Crystal & Space group & Functional & net magnetic moment μ [Bohr magnetons per atom] \\
\hline
AsCd4I2P & Pc & r²SCAN+rVV10 & 0.00 \\